First-principles data

Calculations on InAl₂P₂Sb in P3m1 with DFT (LDA) (remark: doubtful: it includes the strain energy of another functional's geometry) yield a formation energy from the elements of -0.26 eV atom⁻¹. With hybrid DFT (HSE06), we obtain for CdHg₃S₂TeSe in Amm2 a formation energy from the elements of -0.33 eV atom⁻¹.